Calculated properties

HSE06 gives ZrO$_2$ in the tetragonal P42/nmc structure with Sc replacing 3.12% of the cations and F replacing 1.56% of the anions (cell and ions relaxed to zero stress, single Zr$_{31}$ScO$_{63}$F SQS cell) (remark: not checked against measurements) an ε$_∞$ (mean) of 4.69.
LAK on r2SCAN geometries predicts that a Zn atom (bonded to 4 O; to 3 O without the defect; 3.46 Å from the defect) at interstitial H (charge -1; as H on metal; nearest metals In at 1.9 Å, In at 1.9 Å, Zn at 3.5 Å, Zn at 3.5 Å and In at 3.6 Å) in amorphous multicomponent oxide with In, Ga and Zn cations in a mole ratio of 4:2:3 (remark: such values missed their lab check; a learned potential made the glass; usually not the lowest form at this charge; includes a lasting rearrangement of the glass; the sign means little, as η is near 1) has a zinc-67 quadrupolar coupling C_Q of -32.5 MHz.
r2SCAN predicts that the (C$_{O}$ + Mg$_{Zr}$) complex in baddeleyite (ZrO$_2$) (charge +2, at a 3-fold site of O, C1 symmetry, local vibrational mode: the 3rd highest of 3) (remark: may lie within the host's longitudinal optical band) has a normalized kinetic energy distribution (KED) weight in the mode for a neighboring O atom 1.34 Å away from the defect's C of 0.42, a normalized kinetic energy distribution (KED) weight in the mode for a neighboring O atom 1.30 Å away from the defect's C of 0.35 and a fraction of the mode's kinetic energy localized on the defect's C atom of 0.20.
RPBE//r2SCAN+rVV10 gives the etch step *OH + *OH → *O + H2O(g) (H2O forming from OH and a neighbouring OH; once the site has reacted with 2 HBr) on clean SrO-terminated (001) surface of tetragonal SrTiO$_3$ (lateral cell area of 1.21 nm²) (remark: not checked against measurements; the initial surface may have a lower form; the product is barely a minimum) a ΔE$_{rxn}$ before desorption of the products of 0.31 eV.